Calculated properties

DFT (r2SCAN) run on ScSr₂O₃Cl (P4/nmm), +1.5% uniaxial strain along [110] finished: average lateral strain = -0.355 %
hybrid DFT (HSE06) run on MoFr₂OI₅ (I4mm), -3% uniaxial strain along [110] (remark: not the ground state) finished: average lateral strain = 1.133 %
DFT (PBEsol) run on Ga₂Ir₂Gd (I4/mmm), -1% uniaxial strain along [001] finished: average lateral strain = 0.361 %
DFT (r2SCAN) run on PbSn₂Si (P6̄m2), -3% uniaxial strain along [0001] finished: average lateral strain = 0.719 %